Computed values

We ran RPBE on the (210) surface of MnCo10Al9 (I4/m) and found that its RPBE E<sub>ad</sub>(NH<sub>2</sub>) is -0.38 eV.